Computed values

Crystal & Space group & System & Theory & Remark & Result \\
\hline
Mo(110)-(2×1) with 0.5 ML of O in threefold hollow sites & - & C atom (in CH3; bonded to 3 H, and to 3 Mo of the surface) of reacted InMe3 (split into CH3In (on Mo) and 2 × CH3 (on Mo)), at a coverage of 0.89/nm² & RPBE ΔSCF on r²SCAN+rVV10 geometries & its lab check passed, but had no case like this; other products may be lower & C 1s core-level binding energy relative to EF (calibrated against one experimental peak) 284.03 eV \\
bare Ru(0001) surface & - & reaction Ta(NtBu)(NMe2)3 → Ta(NtBu)(NMe2)2* + NMe2* (Ta(NtBu)(NMe2)3 = (tert-butylimido)tris(dimethylamido)tantalum) at a full inhibitor layer of aniline (bound by aniline → C6H6N* + ½ H2; 1.9 per nm²), less one molecule per cell,, 1.57 nm² supercell, gas pressure 10 Pa & transition-state theory on r²SCAN+rVV10 & not checked against measurements; the product can fall back, so it assumes a further step that takes 1 s; with estimated vibrations & log10 of the net turnover frequency in s⁻¹ at 150 °C, neglecting competing reactions -9.6; log10 of the net turnover frequency in s⁻¹ at 250 °C, neglecting competing reactions -7.6; log10 of the net turnover frequency in s⁻¹ at 350 °C, neglecting competing reactions -6.2 \\
zinc-blende GaAs & F-43m & C on As's site, in its lowest form at each charge & HSE06 & - & elastic dipole P at charge -1, Fermi level at the valence band maximum, with Pij = P δij (positive for expansion of the host) -12.6 eV \\
InGaZnO4 (amorphous, low density, 4.75 g/cm³) & - & O atom (bonded to 2 In, 1 Ga and 1 Zn at 1.85 to 2.31 Å), undefected host, quenched structure no. 4 & r²SCAN with semicore states & such values missed their lab check; a learned potential made the glass & ¹⁷O quadrupole coupling constant (C_Q) 2.46 MHz \\
[Ir(OH)(H2O)5]²⁺(aq) & - & singlet state, octahedral geometry & B3LYP-D4/C-PCM with 12 explicit outer waters & - & d_avg(Ir–OH) 2.040 Å; mean Ir–O(H2O) bond length 2.078 Å; mean number of hydrogen bonds accepted from the solute by outer-shell water molecules 10.3; mean number of hydrogen bonds donated to the solute by outer-shell water molecules 5 \\
polar orthorhombic (Pca21) ZrO2 with Y on 6.25% of the cation sites, Ga on 6.25% of the cation sites and compensating vacancies on 3.12% of the O sites & - & stress-free, one quasi-random Zr28Y2Ga2O62 cell, uniform polarization reversal through the tetragonal structure & r²SCAN+rVV10 & not checked against measurements; the reversed state isn't stable & barrier to the t-phase 2.5 meV per formula unit \\
α-cristobalite SiO2(101) slab bearing 4.9 single silanols (≡Si-OH) per square nanometer of surface & - & band of the bend of OH bonded to Hf (mixed with the torsion of OH bonded to Si; one mode per cell) at the reacting site after the step O-HfCl3* + H2O → O-HfCl2(OH)* + HCl (earlier: HfCl4 binds at O-H and loses Cl as HCl), 1.6 nm² per periodic cell & r²SCAN+rVV10 & such values missed their lab check in r2SCAN+rVV10; the product may have lower forms & vibrational frequency in the harmonic approximation 636 cm⁻¹; harmonic wavenumber after deuteration (H → D) 474 cm⁻¹ \\
4H-SiC & - & B(Si)-C(i) complex, 4H polytype, charge -1, on the Si site with 4 C at 1.88 to 1.89 Å, atom: C with 1 B at 1.48 Å and 2 C at 1.60 Å, part of the defect & r²SCAN ΔSCF & such values missed their lab check & C 1s core-level binding energy shift relative to the average over C sites in the perfect crystal -0.63 eV; initial-state contribution to the C 1s core-level shift relative to the average over C sites in the perfect crystal -0.30 eV; ΔEB(C 1s) due to final-state effects (vs. site-averaged C in the pristine host) -0.33 eV \\
CuNi2Ti & Pmmn, #59 & in the setting with a < b & RPBE & not checked against measurements & ħ²ω_p² (Drude, E ∥ a) 21.4 eV²; b-axis Drude plasma energy squared 18.5 eV²; ħ²ω_p² (Drude, E ∥ c) 9.03 eV² \\
aqueous cleavage of the In-O bond of In(OH)2(H2O)-OSn(OH)3 (a cluster model of an oxide of In, Ga, Zn or Sn, such as IGZO or ITO) by F⁻ & - & 3 extra explicit H2O, [etchant] = 1 M, incoming ligand coordinates to the metal first & PBE0-D3(BJ)/SMD//B3LYP-D4 & this method missed its lab check; the metal has fewer neighbors than in many solids, so may react far more easily than its film; the metal may hold too few waters; ωB97M-V's barriers on metals are below measured ones; forms with a further bridge, which can be much lower, were left out & ΔG‡(25 °C, largest rise from reactants or any earlier minimum) 35.1 kJ mol⁻¹; log10 of the Eyring rate constant per bond (s⁻¹) at 25 °C and 1 M etchant 6.7 \\
first reaction intermediate formed when the HF2⁻ ion cleaves the Si-Ge bond of SiH(GeH3)2-GeH3 (a model cluster for SiGe) in aqueous solution & - & 3 further explicit waters, etchant at 1 mol/L, associative path; at this point: adduct & B3LYP-D4/C-PCM & - & r(Si–Ge_leaving) 2.394 Å; Si–F bond distance (new bond) 1.868 Å; angle subtended at the central atom by the added group and the leaving group 92 ° \\
monoclinic P21/c Hf0.5Zr0.5O2 with 3.12% anion-site N doping and 1.56% of O sites vacant for charge compensation & - & coherent with the (001) plane of the polar phase at 0% biaxial strain, in its own most stable orientation, one SQS supercell (Hf16Zr16O61N2) & r²SCAN+rVV10 & - & mass density ρ 7.996 g/cm3; effective polar-mode frequency 352 cm⁻¹ \\
Ruddlesden-Popper Ca2ZrO4 & - & (001) film at +2% biaxial strain, space group Pbca, the ideal Ruddlesden-Popper cell's axes a ≤ b & PBEsol on r²SCAN+rVV10 geometries & not checked against measurements & average oxygen Born charge along a -2.57 e; average Born effective charge of O along the b axis -2.57 e; mean Born effective charge Z*cc of O -2.47 e \\
hexagonal GaN & - & point defect Na(Ga), lowest-energy configuration for each charge state & HSE06 & not checked against measurements & defect relaxation volume in charge state -2 at EF = E_VBM 8.5 Å³; Ω_rel for q = -2 with EF at the conduction-band minimum -3.7 Å³; ∂E^f/∂ε_biax, (001) plane, tensile ε > 0, q = -2, EF = VBM -139 meV/%; ∂E_form/∂ε for [100] uniaxial loading with free lateral relaxation, tensile strain positive, charge -2, Fermi energy at the VBM -47 meV/% \\
(111)-oriented Si surface capped with H atoms & - & reaction Si3H8(g) + H* → Si2H5* + SiH4(g) (exchange with a surface group; the molecule's Si atom gives one of its own H atoms to the leaving group, and takes the surface's) at a surface Si atom, A_cell = 1.15 nm² & r²SCAN+rVV10 & the saddle covers only part of the step; so low a frequency is only rough & lower bound on the magnitude of the unstable-mode frequency at the transition state 82 cm⁻¹ \\
δ′-NbN & P63/mmc & r2SCAN structure & PBEsol & - & product of bulk resistivity and electron mean free path for current along a, with constant mean free path 25.5 ×10⁻¹⁶ Ω m²; ρ₀λ product along c (constant mean free path approximation) 17.1 ×10⁻¹⁶ Ω m²; resistivity scaling figure of merit ρλ (constant-λ approximation, from orientation-averaged σ) 21.9 ×10⁻¹⁶ Ω m² \\
isolated neutral Mn–Ba atom pair & - & lowest state found, classical two-body scattering using the repulsive portion of V(R), COM collision energy & scalar-relativistic LDA & not checked against measurements & momentum-transport cross section for collisions at 100 eV 4.23 Å²; momentum-transport cross section for collisions at 300 eV 2.71 Å²; momentum-transport cross section for collisions at 1000 eV 1.49 Å²; momentum-transport cross section for collisions at 3000 eV 0.791 Å² \\
wurtzite AlN & - & Mg(Al)-V(N) complex, lowest-energy configuration for each charge state & HSE06 & not checked against measurements & lowest of the three principal elastic dipole components, charge +1, Fermi level pinned to the VBM (positive = lattice dilation) 6.1 eV; middle of the three eigenvalues of the elastic dipole P, charge state q = +1, Fermi level pinned at the VBM, P > 0 for expansion 7.1 eV; maximum principal elastic dipole, charge +1, EF − E_VBM = 0 (positive for expansion) 12.7 eV \\
single lead adatom on suspended monolayer HfSe2 (1T polytype) without defects & - & relaxed adsorption geometry & r²SCAN+rVV10 & - & Bader charge on the Pb atom 0.95 e; minimum Pb–Se distance 2.79 Å; minimum Pb–Hf distance 3.44 Å \\
ZrSi & Cmcm, #63 & point defect V(Zr) & r2SCAN & not checked against measurements; a lower path may exist & migration volume along a 6.1 Å³; ν0 (Vineyard), a-axis hop 25 THz; magnitude of the imaginary frequency at the saddle point for migration along a 2.7 THz \\
Hf-substituted perovskite SrTiO3 (2 Hf on Ti sites per 8 formula units) & - & one quasi-random cell, stress-free, space group Cc, pseudocubic axes a ≤ b ≤ c, single domain at 0 K and fixed strain & PBEsol & the same calculation in r2SCAN+rVV10 missed its lab check; functionals give different space groups; seems to include a switch that may be irreversible; the cell is polar, so this may be a frozen ferroelectric's response; omits the quantum motion that keeps real SrTiO3 non-polar & large-signal εr (E ∥ b, ±1 MV/cm) 170; b-axis induced polarization at E = 1 MV/cm (stiffer bias polarity) 8.66 μC cm⁻²; volumetric capacitive energy density at 1 MV cm⁻¹ along b, for the field sign giving the smaller induced polarization 3.66 J/cm³; ΔPb from 0 to 1 MV/cm (E ∥ b, softer sense) 21.35 μC cm⁻²; stored energy density at 1 MV/cm along the b axis for the softer field polarity 3.64 J/cm³ \\
tetragonal BaTiO3 & P4mm & interstitial Cu & G0W0 from r²SCAN + r²SCAN relaxation energies & the perfect host is probably unstable at 0 K; a lower state may be missing; less sure for a partly filled d or f shell; the host's gap is unsure; not converged with the cell's size; not checked against measurements & trap level Et − Ev (2+/3+) 0.93 eV \\
Al0.67Sc0.33N:Mg (rock salt, 12.5 cation% Mg, 4.17% of N sites vacant for charge compensation) & - & zero stress, one Al26Sc16Mg6N46 special quasirandom structure (SQS) & HSE06 on r²SCAN+rVV10 geometries & this method missed its lab check & theoretical VBM–CBM gap (counting any defect levels) 1.96 eV \\
cubic Laves phase LaAl2 & - & - & PBEsol + Boltzmann transport & the same calculation in r2SCAN missed its lab check; the mean free path is too short for Boltzmann transport to be reliable & resistivity due to electron-phonon scattering at 295 K 49.9 uOhm cm; resistivity due to electron-phonon scattering at 373 K 63.5 uOhm cm; resistivity due to electron-phonon scattering at 673 K 109 uOhm cm \\
reaction InCl2(NH3)(g) + e⁻ → InCl2⁻(g) + NH3⁺(g) + e⁻ & - & - & r²SCAN-D4//ωB97X-D3(BJ) & not checked against measurements & 0 K thermochemical threshold energy 7.65 eV \\
pristine Cu(111) & - & ordered monolayer of the carboxylic acid C12H24O2 (R-COOH → RCOO* + ½ H2, R = undecyl), areal density 5.21 nm⁻², 2-molecule supercell & rev-vdW-DF2 & this kind of calculation missed its lab check & ML thickness (top atom of uncoated substrate to top atom of film, leaving out H) 15.3 Å \\
pre-reaction adduct of MoO2Br2 and Si(OH)2(OSiH3)2 on the gas-phase pathway to MoO(OSi(OH)(OSiH3)2)(OH)Br2 & - & singlet; second reactant: a molecular model of a geminal silanol; surface modeled: silica & r²SCAN-D4//ωB97X-D3(BJ) & not checked against measurements & relative enthalpy at 298 K (vs. separated reactants) -39.8 kJ mol⁻¹ \\
reaction Ta(NH3)Cp(CO)* → Ta(NH2)Cp(CO)* + H* on N-terminated ε-TaN(10-11) & - & - & optB88-vdW//rev-vdW-DF2 & the same calculation in rev-vdW-DF2 missed its lab check; the barrier may be far too high, as the path may not begin at the reactant's lowest pose & forward barrier Ea,fwd, referenced to the adsorbed reactant 0.88 eV \\
CH2(a) → CH(a) + H(a) step on the C49-TiSi2(021) slab terminated by Si (bulk cell with a < c < b) & - & - & r²SCAN+rVV10//rev-vdW-DF2 & not checked against measurements & reaction energy E_rxn, non-interacting separate adsorbates -0.45 eV \\
InP:C (F-43m, N_C = 7.3×10²⁰ cm⁻³, 3.7% of P sites) & - & neutral dopants in a periodic supercell, lattice constants fixed at the undoped r2SCAN+rVV10 values, without SOC & LAK on r²SCAN geometries & the same calculation in HSE06 missed its lab check & increase in the optical gap ΔEg,opt 0.161 eV; hole effective mass from the plasma frequency 0.570 m_e; ħω_p 1.33 eV \\
pseudomorphic Ti overlayer on Al(110) & - & - & r²SCAN+rVV10 & - & lattice mismatch strain of the film against fcc (110) at the same volume per atom (positive if the film is stretched) -2.6 % \\
a-SiCN:H with 39 at.% H (modeled as Si36N22C28H54) & - & reaction Si-N + H2O → Si-OH + H-N of one molecule with one Si-N bond, for a single Si–N bond of 1.72 Å chosen as representative, the attacked Si having 3 N and 1 C nearest neighbours and the leaving N having 1 H and 2 Si, at 118° and 128° to the bond & r²SCAN+rVV10 & barely checked against measurements; the glass is a bond-switching model; other bonds change too; probably about 0.2 eV too low, to judge by coupled cluster on molecules; leaves out any barrier to the bond's final parting & transition state energy ETS (referenced to the free gas and pristine glass) 1.64 eV; transition-state energy above the molecule's lowest state beside the bond 1.95 eV \\